Simulation summary

crystal & space group & system & functional & ionisation energy [eV] \\
\hline
Ta2O5 & Pmmn & (010) surface, 19.7 Å film & PBE & 5.59 \\
cubic cesium hexafluorosilicate & Fm-3m & (110) face, 12.5 Å thick & LDA & 8.00 \\